r2SCAN predicts that NiPdSi2 [P21] has a mean distance between the nickel site and the 13 closest atoms of 2.681 Å.